Computed values

Crystal & Space group & Functional & Formation energy [eV per atom] \\
\hline
rhombohedral CdZnTeSe & R3m & HSE06+D3 & -0.62 \\